Simulation summary

crystal	space group	functional	result
double half-Heusler Ti2Ni2InSb	-	DFT-PBEsol	shear modulus (Hill average) 71.35 GPa; Young's modulus (Hill average) 182.3 GPa; elastic constant C11 240.3 GPa; elastic constant C12 84.46 GPa; elastic constant C13 85.72 GPa; elastic constant C33 237.5 GPa
TaTi2Mo9	Immm	EAM (force field)	shear modulus (Hill average) 103.6 GPa; Young's modulus (Hill average) 269.2 GPa; highest zone-centre vibration of the computed cell 290.1 cm⁻¹; energy of mixing from TaMo3 and TiMo3 in the Fm-3m structure -7.674 meV/atom; Poisson's ratio (Hill average) 0.299; longitudinal speed of sound in a polycrystal 6.067 km/s
AlGa2P2Sb	Cm	PET-OMAD-S (machine-learned potential)	shear modulus (Hill average) 38.79 GPa; Young's modulus (Hill average) 97.82 GPa; Poisson's ratio (Hill average) 0.261; Vickers hardness (empirical estimate) 5.857 GPa; longitudinal speed of sound in a polycrystal 5.294 km/s; transverse speed of sound in a polycrystal 3.010 km/s
SrCaZnN2	I4mm, no. 107	SevenNet-l3i5 (machine-learned potential)	shear modulus (Hill average) 31.32 GPa; Young's modulus (Hill average) 81.10 GPa; elastic constant C11 113.8 GPa; elastic constant C12 33.07 GPa; elastic constant C13 39.79 GPa; elastic constant C33 144.7 GPa
KNa2Bi	Fm-3m, no. 225	PBEsol+D3(BJ)	shear modulus (Hill average) 16.51 GPa; Young's modulus (Hill average) 39.28 GPa; elastic constant C11 35.01 GPa; elastic constant C12 14.12 GPa; elastic constant C44 22.44 GPa
CaAgSb	P63mc	DFT-PBEsol	shear modulus (Hill average) 32.41 GPa; Young's modulus (Hill average) 82.10 GPa; elastic constant C11 113.7 GPa; elastic constant C12 59.99 GPa; elastic constant C13 29.77 GPa; elastic constant C33 80.26 GPa
RbGaGeBr6	P312, no. 149	PET-OMat-S (machine-learned potential)	shear modulus (Hill average) 4.65 GPa; Young's modulus (Hill average) 12.51 GPa; elastic constant C11 24.38 GPa; elastic constant C12 16.34 GPa; elastic constant C13 6.61 GPa; elastic constant C33 18.19 GPa
Ag2CdGeS2Te2	Fmm2, no. 42	PET-OMat-S (machine-learned potential)	shear modulus (Hill average) 12.95 GPa; Young's modulus (Hill average) 35.34 GPa; Poisson's ratio (Hill average) 0.365; longitudinal speed of sound in a polycrystal 3.383 km/s; transverse speed of sound in a polycrystal 1.561 km/s; elastic Debye temperature 172.2 K